DFT results

Tl4Sc2InLuSe8 in C2/m
functional: DFT (r2SCAN)
enthalpy of mixing ΔH_mix from the P2/m end members LuScTl2Se4 and InScTl2Se4: 5.662 meV atom⁻¹